EtOH adsorbed on Mo(110), with half a layer of O in threefold hollows (2×1), adsorbed without dissociation, 0.89/nm²
functional: r2SCAN+rVV10
q_ads (Bader, net): 0.07 e
work function change upon adsorption: -1.05 eV

hexagonal TaN (space group P-6m2), WC prototype, isotropic in-plane tensile strain in (10-10), out-of-plane dimension relaxed
functional: r2SCAN
strain along the plane normal under 0.8% biaxial strain: -0.4 %
strain along the plane normal under 2% biaxial strain: -1.0 %
strain along the plane normal under 4% biaxial strain: -1.9 %
strain along the plane normal under 6% biaxial strain: -2.7 %
strain along the plane normal under 8% biaxial strain: -3.5 %
strain along the plane normal under 10% biaxial strain: -4.2 %

methylated a-SiO2 (SiOCH model) with 2.8 Si-CH3 and 1.4 OH per nm², MoCl5 adsorbed on a full inhibitor layer of (dimethylamino)trimethylsilane (bound by SiMe3(NMe2) + H* → SiC3H9* + C2H7N; 0.7 per nm²), slab cell with a surface area of 1.45 nm²
functional: transition-state theory on HSE06-D3(BJ)//r2SCAN+rVV10
remark: not checked against measurements; one patch of a glass that a learned potential made; the slab may have a lower form; with estimated vibrations
decadic logarithm of the molecular desorption rate constant in s⁻¹ at 250 °C: 10.7
decadic logarithm of the molecular desorption rate constant in s⁻¹ at 400 °C: 12.0
decadic logarithm of the molecular desorption rate constant in s⁻¹ at 550 °C: 12.8

cubic zinc-blende ZnO with 50% of the cations substituted by Mg, fully relaxed Zn24Mg24O48 supercell, one special quasi-random structure
functional: r2SCAN+rVV10
crystal volume per cation-sublattice site: 23.45 Å3